Calculated properties

[HSE06 on r2SCAN geometries] non-crystalline InGaZnO₄, In atom (bonded to 5 O; to 6 O without the defect; 2.32 Å from the defect) at an O vacancy (charge +2; the missing O was bonded to 3 In and 1 Ga; nearest metals Ga at 2.2 Å, In at 2.2 Å, In at 2.3 Å, In at 2.6 Å and Ga at 3.4 Å) (remark: such values missed their lab check, which had only other elements; a learned potential made the glass): ¹¹⁵In NMR quadrupolar coupling parameter C_Q = -204 MHz